Calculated properties

RbMnF₃ (100) on orthorhombic BaTiO₃ (100) by r²SCAN+rVV10 with HSE06 band edges -> valence band offset of RbMnF₃ with respect to BaTiO₃ 0.0479 eV, conduction band offset of RbMnF₃ with respect to BaTiO₃ 2.02 eV
Si (111) deposited on Al₅C₃N (0001), coincidence cell 2 by r²SCAN+rVV10 -> work of separation (WoS) 1.24 J m⁻², closest atomic contact across the interface 2.04 Å, interface dipole potential step ΔV 1.52 eV
ReSi contact to Si (111) by r2SCAN -> interfacial energy 0.809 J m⁻²
MgSc₂S₄ (100) on RbLaO₂ (101̄4) by r²SCAN+rVV10 with HSE06 band edges -> valence band offset of MgSc₂S₄ with respect to RbLaO₂ -1.16 eV, conduction band offset of MgSc₂S₄ with respect to RbLaO₂ -3.30 eV
B₂O₃ (011̄1) on rhombohedral MoS₂ (0001) by r²SCAN+rVV10 with HSE06 band edges -> valence band offset of B₂O₃ with respect to MoS₂ -4.03 eV, conduction band offset of B₂O₃ with respect to MoS₂ 3.07 eV
AlAs (111)A on Zn₃Mo₂O₉ (001) by r²SCAN+rVV10 with HSE06 band edges -> valence band offset of AlAs with respect to Zn₃Mo₂O₉ 2.41 eV, conduction band offset of AlAs with respect to Zn₃Mo₂O₉ -0.0158 eV
tetragonal Hg₅Al₂Te₈ (I4̄m2) by HSE06 -> HSE06 Fermi surface complexity factor for electrons 0.9, smallest principal electron effective mass (HSE06) 0.10 m_e, HSE06 electron effective mass along the heaviest direction 0.11 m_e, minimum same-k energy spacing from the lowest conduction band to the next near the conduction band minimum in HSE06 0.45 eV, assured HSE06 conduction-band complexity factor 0.9, assured m*_DOS,e (HSE06) 0.09 m_e
P-3m1 Ta2C(01-11) on Fm-3m CaO(100), fit 2 by r²SCAN+rVV10 (remark: this method failed a lab check: work of separation) -> work of separation (WoS) 0.981 J m⁻²
orthorhombic TaW₃ (Immm) by r2SCAN -> computed energy gap 0.00 eV
Fm-3m Cu(100) on Pm-3m SrTiO3(100) by r²SCAN+rVV10 (remark: this method failed a lab check: work of separation) -> work of separation (WoS) 1.35 J m⁻²
KCl (100) deposited on NbRuSb (100) by r²SCAN+rVV10 -> work of separation (WoS) 0.640 J m⁻², closest atomic contact across the interface 2.56 Å, interface dipole potential step ΔV -2.06 eV
KMgF₃ (100) on CaHI (001) by r²SCAN+rVV10 with HSE06 band edges -> valence band offset of KMgF₃ with respect to CaHI -2.37 eV, conduction band offset of KMgF₃ with respect to CaHI 3.51 eV
YAlO₃ (110) on rhombohedral Ga₂O₃ (0001) by r²SCAN+rVV10 with HSE06 band edges -> valence band offset of YAlO₃ with respect to Ga₂O₃ -0.549 eV, conduction band offset of YAlO₃ with respect to Ga₂O₃ 2.17 eV
MgWO₄ (110) on InP (110) by r²SCAN+rVV10 with HSE06 band edges -> valence band offset of MgWO₄ with respect to InP -3.06 eV, conduction band offset of MgWO₄ with respect to InP 0.372 eV
CsCl-type HfCo, partner: MgO(001), face: (0 0 1) by r²SCAN+rVV10 -> adhesion energy per unit area on MgO(001) at the r²SCAN+rVV10 level 2.35 J m⁻²
RuO₂ (100) deposited on NiB (010), coincidence cell 2 by r²SCAN+rVV10 -> work of separation (WoS) 1.54 J m⁻², closest atomic contact across the interface 1.83 Å, work function of RuO₂ minus that of NiB 0.715 eV
MgI₂ (011̄1) deposited on RbSmSe₂ (101̄4), coincidence cell 4 by r²SCAN+rVV10 -> work of separation (WoS) 0.349 J m⁻², closest atomic contact across the interface 2.65 Å, interface dipole potential step ΔV 0.888 eV
CaMoO₄ (101) on monoclinic BiVO₄ (111̄), coincidence cell 2 by r²SCAN+rVV10 with HSE06 band edges -> valence band offset of CaMoO₄ with respect to BiVO₄ -1.07 eV, conduction band offset of CaMoO₄ with respect to BiVO₄ 0.610 eV
WSe₂ (0001) on Tm₂O₂S (0001), coincidence cell 2 by r²SCAN+rVV10 with HSE06 band edges (remark: 4f levels left out) -> valence band offset of WSe₂ with respect to Tm₂O₂S 0.779 eV, conduction band offset of WSe₂ with respect to Tm₂O₂S -1.94 eV
IrGe (001) deposited on CaO (100) by r²SCAN+rVV10 -> closest atomic contact across the interface 1.92 Å, interface dipole potential step ΔV 2.71 eV
Sr₅Ge₃ contact to Ge (001) by r2SCAN -> interfacial energy 0.0348 J m⁻²
TiSi₂ (111) (Fddd) deposited on BaO (100) by r²SCAN+rVV10 (remark: this method failed a lab check: work of separation) -> work of separation (WoS) 1.09 J m⁻²
TiS₃ (101) deposited on In₂O₃ (100), coincidence cell 2 by r²SCAN+rVV10 -> work of separation (WoS) 0.785 J m⁻², closest atomic contact across the interface 1.94 Å, interface dipole potential step ΔV -0.548 eV
ScS (100) deposited on Nb₅N₆ (101̄0) by r²SCAN+rVV10 -> work of separation (WoS) 3.17 J m⁻², closest atomic contact across the interface 2.21 Å, work function of ScS minus that of Nb₅N₆ -0.813 eV